DFT results

| Compound | Case | Theory | Remark | Segregation energy at the most stable site, relative to a substitutional site in bulk CoAl (negative = favorable segregation) [eV] |
|---|---|---|---|---|
| S substituting for Co at the CoAl(110)/Si-terminated 3C-SiC(111) coincidence interface | one solute atom per 0.90 nm², matched at 8:11 surface cells, rotated by 12.4°, SiC strained by 3.1% and -3.3% | r2SCAN | not checked against measurements; an idealized interface, with no sites tried inside the SiC; the host has moments that may be an artifact; the interface was relaxed in a higher electronic state | -3.18 |